Computed values

## Be2HgZnSe4 in Cm, (010) surface, 7.7 Å film
HSE06 hybrid DFT results
computed minimum direct band gap: 2.763 eV

## SrAg2Al3 in P6/mmm, No. 191, neutral missing Al atom (v_Al), cell size N_atoms = 36
GGA-PBEsol results
density of states N(E) averaged over approximately EF ± 0.4 eV: 0.335 states/eV per atom

## W2Rh9Zn in P4/mmm, No. 123, substitutional Li on the Zn site (Li_Zn), substitution level 1/4
GGA-PBEsol results
substitutional energy: 0.58 eV

## LaAu4Ag2 in I4/mmm, No. 139
r2SCAN meta-GGA results
formation energy: -0.48 eV/atom